DFT results

When Ca2AuO2Br (No. 166) is calculated with SCAN+rVV10, the computed widest gap near the Fermi level is 3.224 eV and the computed gap between filled and empty levels is 3.224 eV.

We ran DFT-PBEsol on Sb substituting for Sn in ilmenite CdSnO3 (R-3) (1 in 8) and found that its computed widest gap near the Fermi level is 0.911 eV and its computed gap between filled and empty levels is 0.000 eV. When undoped CdSnO3 (ilmenite, R-3) is measured, the band gap is 3.07 eV.

We ran RS-DDH on HfTi2SiO8 (No. 3) and found that its computed widest gap near the Fermi level is 4.418 eV and its computed gap between filled and empty levels is 4.418 eV.

When Bi2Se3O10 (C2/c) is calculated with optB86b-vdW, the computed widest gap near the Fermi level is 3.704 eV and the computed gap between filled and empty levels is 3.704 eV.

When a neutral oxygen vacancy (site 2 of 3) in FeSO4 (No. 31) (supercell size: 24 atoms) is calculated with r²SCANh (remark: not the ground state), the computed widest gap near the Fermi level is 2.695 eV, the computed gap between filled and empty levels is 2.695 eV, the net spin moment of the cell is 16 μB and the largest spin moment on one atom is 3.636 μB.

We ran DFT-PBEsol on neutral hydrogen in an interstitial position in K2MgCl2I2 (No. 139) (supercell size: 35 atoms) and found that its computed widest gap near the Fermi level is 1.687 eV and its computed gap between filled and empty levels is 1.687 eV.

When N substituting for O (next to 4 Zn) in MgZn7O8 (I-42m) (1 in 16) is calculated with DFT-HSE06 (remark: doubtful), the computed widest gap near the Fermi level is 1.471 eV, the net spin moment of the cell is 1 μB and the largest spin moment on one atom is 0.447 μB.

We ran PBEsol+SOC on M-type GdTaO4 (C2/c) and found that its computed widest gap near the Fermi level is 3.292 eV and its computed gap between filled and empty levels is 3.292 eV.